DFT results

## MgTe in P6422
PBE results
computed E_g: 1.62 eV
lab value: MgTe (zincblende, F-43m): band gap = 3.4 eV (direct, low temperature)